Computed values

1. monoclinic NaLiPdZnO₄ (P2/m): MACE-MPA-0 (machine-learned potential) (remark: doubtful: the cell and its end members may not have kept one structure) mixing energy relative to Na₂PdZnO₄ and Li₂PdZnO₄ in the P2/m structure 38.25 meV atom⁻¹